compound  space group  system  theory  remark  result
trigonal CoBaTeO6  P312  -  r2SCAN  -  volume 14 Å3/atom
rhombohedral Al4C3  -  -  Meep, on r²SCAN with the gap of HSE06  -  extinction ratio of the wire grid at 248 nm 19.2 dB; wire-grid polarizer transmittance at 248 nm 17 %
monoclinic FeBrCl2  C2/c  -  r²SCAN+U+rVV10  with a line 91% as strong at 308 cm⁻¹  frequency of the most intense IR-active mode 197 cm-1
orthorhombic NiCoU  Imma  no spin  r2SCAN  -  volume 14 Å3/atom
CaB4O7  Pmn21  -  HSE06  -  calculated smallest valence-to-conduction band separation at the same k-point 8.90 eV; crystallographic density Dx 3.35 g/cm3; energy above the convex hull of competing phases 18 meV atom⁻¹
tetragonal NbHf4N4  I4/m  -  r²SCAN, from the Fermi surface  -  ⟨ħω_p⟩ 3.81 eV
Ga2Si2O7  P21/c  -  r2SCAN  -  maximum directional lattice thermal conductivity at 300 K from the Boltzmann transport equation with r2SCAN 11.51 W m⁻¹ K⁻¹; r2SCAN gain in phonon thermal conductivity at 300 K with all elements monoisotopic 0.53 %
(111)-oriented orthorhombic MoTiB surface  Cmcm  -  r2SCAN  -  electron work function 4.5 eV
cubic V3Sb  Pm-3m  -  r2SCAN  -  current spin polarization (I_maj − I_min)/(I_maj + I_min) 0.00 %; minimum plasma energy ħω_p over all directions 2.59 eV; largest principal value of the plasma frequency tensor 2.59 eV; ρλ figure of merit 25.8 10⁻¹⁶ Ω m²; ρλ along the best axis 25.8 10⁻¹⁶ Ω m²; worst-axis ρλ product 25.8 10⁻¹⁶ Ω m²
triclinic KC2O2N5  P-1  -  r2SCAN  -  magnetic moment per atom 0.0 Bohr magnetons per atom
tetragonal InZn2AgTe4  I-42m  -  r²SCANh  -  volume 31 Å3/atom
monoclinic Al3AgAs2Te2  C2  -  r²SCAN+rVV10  -  calculated smallest valence-to-conduction band separation at the same k-point 1.50 eV